Computed values

Q: What does a mean-field microkinetic model on RPBE//rev-vdW-DF2 (worse than guessing on published processes) give for thermal ALD of Ru on Ru(0001) using Ru₃(CO)₁₂ and (CH₃)₂NNH₂ (doses: 10 Pa for 2 s then 100 Pa for 10 s, with 5 s purges) (remark: this model missed its lab check; the model has no sink for the precursor's carbon, so any that stays limits growth; unlimited, CVD-like growth from an endless supply of gas)?
A: The net Ru loading per cycle at T = 400 °C is 140000 atoms/nm².